DFT results

compound; symmetry; theory; remark; formation energy [eV/atom]
Ga3BiSb2Se6Te3; P31m; r2SCAN+D3(BJ); -; -0.33
ordered Mo0.5W0.5Si3C4; Amm2; MACE-MPA-0 (machine-learned potential); -; 0.11
ordered Hg0.4Zn0.1Cd0.5S0.6Te0.4; Cm; DFT-PBEsol; -; -0.37
ordered AgInS0.5Se1.5; C2; DFT-r2SCAN; -; -0.55
Mg7In2; P-31m; DFT-HSE06; doubtful: it includes the strain energy of another functional's geometry; -0.05
SrCuGe; P63/mmc; DFT-r2SCAN; -; -0.47
La6NbO12; R-3; optPBE-vdW; doubtful: it includes the strain energy of another functional's geometry; -3.51
MgAg2SnSe4; I-42m; DFT-PBEsol; -; -0.44
Cs4CuAgAs2; C2/m; DFT-r2SCAN; -; -0.46
ordered Mg0.75Zn0.25O; Cm; MACE-MPA-0 (machine-learned potential); -; -2.47
ordered Ta0.5Nb0.5Te4; P422; DFT-r2SCAN; -; -0.32
ScPd2Zn3; P6/mmm; DFT-r2SCAN; -; -0.60